| formula | space group | functional | calculated energy gap [eV] |
|---|---|---|---|
| Tl2IBr3 | Ibam | r2SCAN+rVV10 | 1.90 |
| Cl8Li5Ti | Cmmm | hybrid DFT (HSE06) | 2.93 |
| CoCuNiSe4 | Imma | hybrid DFT (HSE06) | 0.00 |
| I6NpV | P-31m | r2SCAN+U+rVV10 | 0.95 |